1. ceria (CeO2) (space group Fm-3m), -1% biaxial strain in the (001) plane: r2SCAN minimum optical phonon frequency ω_min at the Γ point (imaginary modes negative) 281.8 cm⁻¹, directionally averaged lattice thermal conductivity κL at 300 K 16.79 W/m-K, phonon thermal conductivity κph in the plane normal to c at 300 K 16.83 W/m-K, lattice contribution to the c-axis thermal conductivity at 300 K 16.70 W/m-K, average κL at 300 K (isotopically pure) 16.82 W/m-K [expt.: unstrained CeO2 (Fm-3m): thermal conductivity 11.7 W/(m K) (320 K, sample density 6.20 g/cm3), thermal conductivity 0.117 W/(cm K) (ceramic, 320.3 K, sintered, density 6.20 g/cm3), thermal conductivity 11.5 W/(m K) (ceramic, 311 K, bulk density 6.20 g/cm3, not fully dense)]
2. CsRbHCl (space group R3m), ε_biax = +1.6% in the (0001) plane: r2SCAN minimum optical phonon frequency ω_min at the Γ point (imaginary modes negative) 50.03 cm⁻¹
3. TlGa₃Al₂As₆ (space group P3m1), in the unit cell of TlGa₃Al₂P₆: PBEsol minimum optical phonon frequency ω_min at the Γ point (imaginary modes negative) 10.02 cm⁻¹
4. InBr₂I (space group P1̄), pressurized to 2 GPa: HSE06+D3(BJ) minimum optical phonon frequency ω_min at the Γ point (imaginary modes negative) 41.64 cm⁻¹
5. TiSnO₄ (space group I4̄m2): PBEsol minimum optical phonon frequency ω_min at the Γ point (imaginary modes negative) 101.7 cm⁻¹, direction-averaged optical dielectric constant 5.348, directionally averaged long-wavelength refractive index 2.313, linear birefringence (e-ray index minus o-ray index) -0.073
6. ordered TaSe₀.₇₅S₁.₂₅ (space group Cm): r2SCAN+D3(BJ) minimum optical phonon frequency ω_min at the Γ point (imaginary modes negative) 88.91 cm⁻¹
7. AlAgCu4 (space group F-43m): HSE06 minimum optical phonon frequency ω_min at the Γ point (imaginary modes negative) 49.66 cm⁻¹
8. TaSi4GeC4 (space group Cm): PET-OMat-S (machine-learned potential) minimum optical phonon frequency ω_min at the Γ point (imaginary modes negative) 89.39 cm⁻¹
9. NaBZrO₄ (space group I4̄): HSE06 minimum optical phonon frequency ω_min at the Γ point (imaginary modes negative) 125.5 cm⁻¹
10. Cd3SnS4 (space group I-42m), on the lattice of Cd3SnSe4: r2SCAN minimum optical phonon frequency ω_min at the Γ point (imaginary modes negative) 59.29 cm⁻¹, direction-averaged optical dielectric constant 6.117, directionally averaged long-wavelength refractive index 2.473
11. InGa₅Sb₆ (space group R3), +2% (0001) biaxial strain, out-of-plane dimension fixed: PBEsol minimum optical phonon frequency ω_min at the Γ point (imaginary modes negative) 36.50 cm⁻¹
12. LiCdTeI (space group R3m): PET-OMat-S+D3(BJ) (machine-learned potential) minimum optical phonon frequency ω_min at the Γ point (imaginary modes negative) 24.73 cm⁻¹, directionally averaged lattice thermal conductivity κL at 300 K 1.997 W/m-K, phonon thermal conductivity κph in the plane normal to c at 300 K 2.296 W/m-K, lattice contribution to the c-axis thermal conductivity at 300 K 1.399 W/m-K, average κL at 300 K (isotopically pure) 2.006 W/m-K
13. TaCo₂B₂ (space group I4/mmm): SevenNet-l3i5 (machine-learned potential) minimum optical phonon frequency ω_min at the Γ point (imaginary modes negative) 147.7 cm⁻¹
14. V₃Te (space group Pm3̄m): MACE-MPA-0 (machine-learned potential) minimum optical phonon frequency ω_min at the Γ point (imaginary modes negative) -47.92 cm⁻¹
15. MoW₂N₆ (space group C222), pressurized to 0.5 GPa: r2SCAN+D3(BJ) minimum optical phonon frequency ω_min at the Γ point (imaginary modes negative) -39.66 cm⁻¹
16. CsRb₂NbSe₃Te (space group Cm), ε_[010] = +3%, uniaxial: HISS minimum optical phonon frequency ω_min at the Γ point (imaginary modes negative) 23.98 cm⁻¹
17. ZrTeS₄ (space group P2/m): PET-MAD-S 1.6+D3(BJ) (machine-learned potential) minimum optical phonon frequency ω_min at the Γ point (imaginary modes negative) 38.04 cm⁻¹
18. ordered Zn₀.₇₅Cd₀.₂₅S (space group Amm2): Stillinger-Weber (force field) minimum optical phonon frequency ω_min at the Γ point (imaginary modes negative) 36.54 cm⁻¹
19. Zr₃Co (space group Cmcm), +0.75% [010]/[001] shear strain: PBEsol minimum optical phonon frequency ω_min at the Γ point (imaginary modes negative) 82.48 cm⁻¹
20. VIr5 (space group P4/mmm): r2SCAN minimum optical phonon frequency ω_min at the Γ point (imaginary modes negative) 75.50 cm⁻¹
21. Y3PdZn2 (space group P4/mmm): PBEsol minimum optical phonon frequency ω_min at the Γ point (imaginary modes negative) 72.93 cm⁻¹, phonon-limited basal-plane resistivity at 300 K 35.15 uOhm cm, e-ph resistivity at 300 K (I ∥ c) 71.12 uOhm cm, electron-phonon coupling strength λ 0.419, electronic mean free path ℓ at 300 K 3.957 nm
22. Al₅N₂P₃ (space group R3m), ε_[112̄0] = -2.4%, uniaxial: PBEsol minimum optical phonon frequency ω_min at the Γ point (imaginary modes negative) 66.31 cm⁻¹
23. TaPd2Ni (space group P4/mmm), -3.6% biaxial strain in the (001) plane: PET-OMat-S (machine-learned potential) minimum optical phonon frequency ω_min at the Γ point (imaginary modes negative) 81.77 cm⁻¹
24. MgFePt₂ (space group P4/mmm), ε_biax = -0.5% in the (001) plane: r2SCAN minimum optical phonon frequency ω_min at the Γ point (imaginary modes negative) 78.52 cm⁻¹
25. Ag₂AlBS₄ (space group I4̄), +1.5% (001) biaxial strain, out-of-plane dimension fixed: r2SCAN minimum optical phonon frequency ω_min at the Γ point (imaginary modes negative) 39.34 cm⁻¹, direction-averaged optical dielectric constant 5.991, directionally averaged long-wavelength refractive index 2.448, linear birefringence (e-ray index minus o-ray index) -0.101
26. SrRuHgH6 (space group R3m): HSE06 minimum optical phonon frequency ω_min at the Γ point (imaginary modes negative) 52.47 cm⁻¹
27. Cu₂YGaS₄ (space group I4̄), in the unit cell of Cu₂InGaS₄: PBEsol minimum optical phonon frequency ω_min at the Γ point (imaginary modes negative) 48.63 cm⁻¹
28. BeCd₂O₃ (space group Imm2), ε_biax = -0.8% in the (001) plane: PBEsol minimum optical phonon frequency ω_min at the Γ point (imaginary modes negative) 61.61 cm⁻¹
29. L12-ordered Cu₃Ag: PBEsol minimum optical phonon frequency ω_min at the Γ point (imaginary modes negative) 132.1 cm⁻¹, electron-phonon coupling strength λ 0.146, electronic mean free path ℓ at 300 K 32.43 nm
30. NaBiHf₂O₆ (space group Imm2), ε_[001] = +1%, uniaxial: PBEsol minimum optical phonon frequency ω_min at the Γ point (imaginary modes negative) -27.20 cm⁻¹
31. Zr₂TiNb₆ (space group Fmmm): PET-MAD-S 1.6 (machine-learned potential) minimum optical phonon frequency ω_min at the Γ point (imaginary modes negative) 70.69 cm⁻¹
32. NiAs-type BaO (space group P6₃/mmc), ε_[11̄00] = +1.2%, uniaxial: rigid-ion Morse (force field) minimum optical phonon frequency ω_min at the Γ point (imaginary modes negative) 84.17 cm⁻¹